According to r2SCAN, MoRuCo in P6$_3$/mmc (+0.75% uniaxial strain along [1-100]) has a mean transverse strain of -0.209 %.
According to HSE06, SiO$_2$ in P6$_3$22 (-2.4% uniaxial strain along [0001]) has a mean transverse strain of 0.834 %.
According to HSE06, CaAg2GeS4 in I-42m (-1.5% uniaxial strain along [001]) has a mean transverse strain of 0.375 %.
At the r2SCAN level, hexagonal Ni$_3$N (+1% uniaxial strain along [1-100]) shows a mean transverse strain of -0.346 %.